Calculated properties

HfO2 (Pca2_1, #29), Sr on the Hf site complexed with Ti on the Hf site (Sr_Hf–Ti_Hf); PBE0 (remark: the host may rearrange around Sr_Hf–Ti_Hf(+2); the host may rearrange around Sr_Hf(+2)); binding energy (positive if they attract) (Sr_Hf(+2) + Ti_Hf(0) → Sr_Hf–Ti_Hf(+2)) 0.62 eV